## K$_5$Cl$_4$I (R-3m, No. 166)
PET-OMat-S (machine-learned potential) results
bulk modulus B: 14 GPa

## IrPd$_2$NiSi$_4$ (Pm, No. 6)
MACE-MPA-0 (machine-learned potential) results
bulk modulus B: 162 GPa

## BaHfMoO6 (F-43m)
PET-MAD-S 1.6 (machine-learned potential) results
bulk modulus B: 183 GPa

## NaPb$_3$ (Pm-3m, No. 221)
MACE-MPA-0 (machine-learned potential) results
bulk modulus B: 33 GPa

## Cd$_2$HgS$_2$Se (P3m1, No. 156)
PBE results
bulk modulus B: 49 GPa

## Sn5GeSi4 (R3m)
PET-MAD-S 1.6 (machine-learned potential) results
bulk modulus B: 55 GPa

## Sn$_4$C$_3$Ge (P-43m, No. 215)
MACE-MPA-0 (machine-learned potential) results
bulk modulus B: 102 GPa

## In$_4$SeS$_3$ (P1, No. 1)
PBE+D3(BJ) results
bulk modulus B: 35 GPa

## ZnSiO$_3$ (C2/m, No. 12)
PBE results
bulk modulus B: 165 GPa
experiment: ZnSiO3 (ilmenite): bulk modulus = 216 GPa (K' assumed 4, static compression XRD)

## RbScPBr (R3m, No. 160)
MACE-MPA-0 (machine-learned potential) results
bulk modulus B: 37 GPa

## HfNF (F-43m, No. 216)
PET-MAD-S 1.6+D3(BJ) (machine-learned potential) results
bulk modulus B: 234 GPa

## Hf2TaC3 (Immm)
PET-OMAD-S (machine-learned potential) results
bulk modulus B: 257 GPa